Simulation summary

HSE06 hybrid DFT run on Pb3(CO3)2F2 (No. 12) finished: calculated least direct gap = 4.97 eV
HSE06+D3 run on ZnGa2SiSb4 (P-42m) finished: calculated least direct gap = 0.60 eV, density = 5.54 g/cm³, energy above competing phases = 50 meV/atom
HSE06 hybrid DFT run on LuOF (No. 62) finished: calculated least direct gap = 7.54 eV, density = 9.79 g/cm³, energy above competing phases = 82 meV/atom
HSE06 hybrid DFT run on Ba2FeSbO6 (No. 123) finished: calculated least direct gap = 3.58 eV, density = 6.85 g/cm³